DFT results

Ni2Cu2InSn in I4mm / GGA-PBEsol / cell volume per atom: 14 Å³ per atom
orthorhombic carborundum in Imm2, no. 44 / GGA-PBEsol / calculated bandgap: 0.3 eV; vs experiment: SiC (4H, P63mc): band gap = 3.3 eV
orthorhombic CrNb2CN2 in Immm, no. 71, +1.5% (010) biaxial strain / r²SCAN / cell volume per atom: 11 Å³ per atom
orthorhombic Mn2Fe3 in Fmmm, no. 69 / AM05 (remark: doubtful: it includes the strain energy of another functional's geometry) / ΔHf: 0.0 eV/atom
BaLiN in I4mm / OFR2 / CBM effective mass: 0.27 m_e
monoclinic SrCaPbSnO6 in Pc, no. 7 / GGA-PBEsol / average ε∞: 5.367 / orientationally averaged refractive index in the long-wavelength limit: 2.317
monoclinic Cu4Ge2SeSTe4 in Cm, no. 8 / r2SCAN+D3(BJ)-ATM / D(E) averaged from about 0.4 eV below to about 0.4 eV above EF: 0.277 states/eV per atom / ΔH_mix relative to Cu2GeSeTe2 (Imm2) and Cu2GeSTe2 (Imm2): 1.364 meV atom⁻¹
rhombohedral Zr2PdAl3 in R-3m, no. 166, +3% strain applied along the [1-100] axis / HSE / softest optical mode frequency at q = 0 (negative if unstable): 110.5 cm^-1